## CsCl-type rhodium aluminide
MACE-MPA-0 (machine-learned potential) results
G_VRH: 103.8 GPa
VRH Young's modulus: 266.1 GPa
stiffness matrix element C11: 318.8 GPa
stiffness matrix element C12: 146.2 GPa
stiffness matrix element C44: 117.4 GPa
VRH Poisson's ratio: 0.282